Simulation summary

Au (Fm-3m), Be on Au's site at the coherent twin boundary on (111) | r2SCAN (VASP) | Bader charge of Be (on the site nearest the fault plane) 1.5 e | shortest Be-Au distance (on the site nearest the fault plane) 2.424 Å | displacement of Be off its site (on the site nearest the fault plane) 0.71 Å | Bader charge of Be (far from the fault) 1.5 e | shortest Be-Au distance (far from the fault) 2.425 Å | displacement of Be off its site (far from the fault) 0.73 Å
low quartz (silicon(IV) oxide), vacancy-vacancy pair (V(O)–V(O)), μ_tot(q = 0) = 0 μB, μ_tot(q = -1) = 1 μB, q = 0 in a metastable atomic configuration | HSE06 (remark: such energies were too low in their lab check) | vertical photoionization energy (electron release from charge -1) 2.30 eV | vertical emission energy if radiative (hole capture at charge -1) 5.52 eV
gas-phase ligand exchange NiH(tmeda)Cl + AlH3 → NiH2(tmeda) + AlH2Cl, tmeda: tetramethylethylenediamine | collision-limit rate theory on PBE0-D3(BJ)//ωB97X-D3(BJ) (remark: not checked against measurements; no saddle was found, and the real rate may be far lower; a ground state's spin is unsure; needs a change of spin, so may be far slower; the pair may be trapped as a complex) | log10 of an upper bound on the rate constant in cm³ molecule⁻¹ s⁻¹ (100 °C, triplet path, high-pressure limit) -9.4 | log10 of an upper bound on the rate constant in cm³ molecule⁻¹ s⁻¹ (200 °C, triplet path, high-pressure limit) -9.4 | log10 of an upper bound on the rate constant in cm³ molecule⁻¹ s⁻¹ (300 °C, triplet path, high-pressure limit) -9.4 | log10 of an upper bound on the rate constant in cm³ molecule⁻¹ s⁻¹ (400 °C, triplet path, high-pressure limit) -9.4
a Si vacancy with added 3 H near the interface of HfO2 on Si(001), 3.1 Å into the Si from interface 1, the upper (001) face of Si against HfO2 | HSE06 (remark: one site in one model; includes a wider rearrangement of the stack; its rebonding leaves an atom further out short of a bond; not checked against measurements) | binding energy (positive if bound) relative to 3 separate atoms of interstitial H 7.9 Å into the Si (Fermi level at the VBM of Si) 2.95 eV | binding energy (positive if bound) relative to 3 separate atoms of interstitial H 7.9 Å into the Si (Fermi level at mid-gap of Si) 5.49 eV
bare α-Al₂O₃ (11̄02) substrate, C atom (bonded to O and 2 C; one of 2 alike) of intact adsorbed acetylacetone (enol), coverage = 0.82/nm2 | HSE06 ΔSCF on r2SCAN+rVV10 geometries (remark: at best metastable, as a reacted form is lower; less sure, as electrons probably drifted into a level that the hole pulls down) | core-level C 1s binding energy (from the vacuum level of the adsorbate-free surface, calibrated to one measured line) 293.39 eV
breakup of surface-bound SiH₂Br₂ into an adsorbed SiHBr₂ fragment and one hydrogen adatom on the scandium/silicon-terminated (010) face of ScSi (c the shortest axis, b the longest) | optB88-vdW//rev-vdW-DF2 (remark: not checked against measurements; an adsorbate has partly split) | reaction energy (each species adsorbed separately) 0.66 eV
SiH₃N(C(CH₃)(NCH₃))(CH₃)* → SiH₂N(C(CH₃)(NCH₃))(CH₃)* + H* over NiSi(010), Ni/Si termination, axes b < a < c | harmonic transition-state theory on r2SCAN+rVV10//rev-vdW-DF2 (remark: the same calculation in rev-vdW-DF2 missed its lab check on barriers; it probably has a faster way to split) | log10 of the forward rate constant in s⁻¹ (200 °C) 12.3 | log10 of the forward rate constant in s⁻¹ (300 °C) 12.3 | log10 of the forward rate constant in s⁻¹ (400 °C) 12.3 | log10 of the backward rate constant in s⁻¹ (300 °C, per site at unit coverages) 3.4 | log10 of the reaction probability per collision from the gas (300 °C) 0.0
H₂PO₄⁻ pathway for Si–O cleavage of the SiO_xN_y model cluster Si(NH₂)₃-OSiH₃ in water, 3 additional explicit waters, etchant concentration 1 mol/L, associative mechanism, alternative to the lowest-energy path located | PBE0-D3(BJ)/SMD//B3LYP-D4 (remark: this method missed its lab check) | Gibbs energy barrier at 25 °C (largest rise from the reactants or any minimum reached first) 93.7 kJ/mol
two-atom system of uncharged Os and Hg in free space, head-on approach along the lowest potential curve found, at the stated c.m. energy | scalar-relativistic Hartree-Fock (remark: not checked against measurements) | distance of closest approach (at 300 eV) 1.029 Å | distance of closest approach (at 1000 eV) 0.785 Å | distance of closest approach (at 3000 eV) 0.592 Å
beta-trisilicon tetranitride, carbon-hydrogen pair (C(N)–Hᵢ), 3-coordinate N site, mean N–Si bond length 1.74 Å, spin-only moments 1 μB (charge -1) and 0 μB (charge -2), charge -1 in a higher-lying local minimum | r2SCAN (remark: one charge is never the lowest (negative U); the pair isn't bound at some charges; such values missed their lab check) | relaxation energy (charge -1, from the geometry of charge -2) 1.46 eV | relaxation energy (charge -2, from the geometry of charge -1) 3.09 eV
ordered Hf₀.₅Zr₀.₅O₂ (No. 7), nitrogen-strontium pair (N(O)–Sr(Hf)), polar orthorhombic phase, Hf and Zr in alternate (001) planes, charge 0, spin 1/2, on the O site with 2 Hf and 1 Zr at a mean 2.11 Å, about C1 symmetry, nucleus: Zr with 6 O at 1.99 to 2.26 Å and 1 N at 2.19 Å, 2.19 Å from the atom with the most spin | HSE06 (remark: the isotropic part lacks core polarization) | axial ⁹¹Zr hyperfine coupling b (A∥ = a + 2b) 0.56 MHz
polar orthorhombic (Pca21) HfO₂ with Y on 6.25% of the cation sites and Ta on 6.25% of the cation sites, +2% biaxially strained (001) film, disorder represented by a single Hf₂₈Y₂Ta₂O₆₄ SQS, concerted polarization flip, polar and spacer layers exchanging roles | PBEsol (remark: not checked against measurements) | switching barrier 12.1 meV per formula unit | energy of the reversed state relative to the start, with the dopants left in place -1.9 meV per formula unit | spontaneous polarization (half the charge switched along c) 46.3 μC/cm²
hexagonal lanthanum sesquioxide (No. 164), substitutional carbon impurity at the oxygen site, μ_tot(q = +5) = 1 μB, μ_tot(q = +4) = 0 μB, q = +5 in a metastable atomic configuration | HISS (remark: it has rearranged away from the named sites; one charge is never the lowest (negative U); an unsure charge correction; such values missed their lab check) | emission width at 0 K (electron capture at charge +5) 0.59 eV
Ir(111) (clean surface), C atom (bonded to 3 H and C; one of 9 alike) of intact adsorbed Ta(NtBu)(NEt2)3, coverage = 0.63/nm2 | r2SCAN ΔSCF on r2SCAN+rVV10 geometries (remark: its lab check passed, but had no case like this; a charge-transfer final state, so the main line may lie higher) | core-level C 1s binding energy (from the Fermi level, calibrated to one measured line) 284.75 eV
hydrogen-passivated Si₀.₅Ge₀.₅(100)-2×1 surface with a single H bonded to every dimer atom, etch step (*Ge)(*Si)(*SiH)Ge(OH) + H2O(g) + H2O(g) → (*Ge)(*SiH)Ge(OH)2 + *SiH + H2O(g) (H2O breaking the Ge-Si back bond, with a second H2O as the proton's relay), Ge bound before reaction to one O (1.81 Å), two Si (2.40 and 2.48 Å) and another Ge (2.45 Å), of which the 2.40 Å bond breaks, 1.22 nm² in-plane cell | HSE06-D3(BJ)//r2SCAN+rVV10 (remark: r2SCAN+rVV10 missed its lab check on barriers; one random arrangement of the alloy) | activation barrier (from the adsorbed state) 2.18 eV | transition-state energy (relative to the separated reactants) 1.27 eV | reverse barrier (from the adsorbed products) 1.30 eV
AlH₂F(ads) → AlHF(ads) + H(ads) on Al-terminated D023-ZrAl₃(110) | harmonic transition-state theory on optB88-vdW//rev-vdW-DF2 (remark: the same calculation in rev-vdW-DF2 missed its lab check on barriers) | log10 of the forward rate constant in s⁻¹ (200 °C) 10.8 | log10 of the forward rate constant in s⁻¹ (300 °C) 11.3 | log10 of the forward rate constant in s⁻¹ (400 °C) 11.6 | log10 of the backward rate constant in s⁻¹ (300 °C, per site at unit coverages) 12.1 | log10 of the reaction probability per collision from the gas (300 °C) 0.0
amorphous Ga-Zn oxide (Ga:Zn = 1:1), Ga atom (bonded to 4 O; 3.34 Å from the defect) at interstitial H (charge +1; as a hydroxyl; nearest metals Zn at 2.3 Å, Zn at 2.3 Å, Ga at 2.4 Å, Zn at 2.5 Å and Ga at 3.0 Å) | LAK on r2SCAN geometries (remark: such values missed their lab check; a learned potential made the glass; the sign means little, as η is near 1) | quadrupole coupling C_Q of ⁷¹Ga 20.0 MHz
unmodified rhenium (0001), ordered monolayer of the carboxylic acid C19H38O2 (R-COOH → RCOO* + ½ H2, R = octadecyl), coverage 5.08 molecules nm⁻², 1 per surface cell | rev-vdW-DF2 (remark: this kind of calculation missed its lab check; such tilts were far too large) | tilt of the tails from the surface normal 32 degrees
layered hexagonal (held flat) GaN with Mg on 12.5% of the cation sites and Sn on 12.5% of the cation sites, stress-free, one quasi-random Ga36Mg6Sn6N48 cell | PBEsol (remark: not checked against measurements) | energy relative to the wurtzite phase 351.1 meV per formula unit
GaN(101̄0) fully covered with Ga-NH₂ and N-H groups (one NH₂ per top Ga, one H per top N), surface Ga atom (bonded to 3 N, and to S of the adsorbate; 1.8 Å below the adsorbate-free surface's top heavy atom) beside the adsorbed product of the step NH2* + H2S → SH* + NH3, coverage = 1.01/nm2 | PBEsol ΔSCF on r2SCAN+rVV10 geometries (remark: its lab check passed, but had no case like this; its calibration, in a metal, may not carry over; the product may have lower forms) | core-level Ga 2p3/2 binding energy (from the vacuum level of the adsorbate-free surface, calibrated to one measured line) 1121.10 eV
amorphous In-Ga-Zn oxide (In:Ga:Zn = 3:1:1), O atom (neighbours Ga at 1.86 Å (which has 4 O), Ga at 1.91 Å (3 O), In at 2.07 Å (5 O); 2.64 Å from the defect) at an O vacancy with one H 2.4 Å away (charge 0; as H on metal; the missing O was bonded to 3 In and 1 Ga; the metals nearest to the vacant site are Ga at 1.6 Å, In at 2.3 Å, In at 2.5 Å, In at 3.6 Å and Ga at 3.8 Å) | r2SCAN (remark: a learned potential made the glass; it may ionize in a larger cell; this form is never the stable one in HSE06) | net s spin on the atom (in its PAW sphere) 0.014 electrons | net p spin on the atom (in its PAW sphere) 0.048 electrons
Nb ad-cluster of 4 atoms on Mo(110), lowest-energy isomer identified, without surface reaction | r2SCAN+rVV10 (remark: this method missed its lab check) | binding energy per atom against isolated adatoms (positive if bound) 0.54 eV | energy to detach one atom as an isolated adatom 0.90 eV | energy per atom relative to the bulk metal 0.21 eV | binding energy per atom against free atoms (positive if bound) 6.55 eV | energy to split into adsorbed clusters of 2 and 2 atoms 1.10 eV
gaseous CH3I, name: iodomethane | G0W0@ωB97X-D3(BJ)//ωB97X-D3(BJ) (remark: not checked against measurements) | binding energy of occupied level 4 (counted from the highest, with levels of like energy grouped) 20.4 eV | binding energy of occupied level 5 (counted from the highest, with levels of like energy grouped) 24.0 eV
prereaction complex for the ligand exchange BBr₃(g) + Al(C₂H₅)₃(g) → BBr₂CH₂CH₃(g) + Al(C₂H₅)₂Br(g), spin singlet | r2SCAN-D4//ωB97X-D3(BJ) (remark: not checked against measurements) | enthalpy at 298 K relative to the separated reactants -24.8 kJ/mol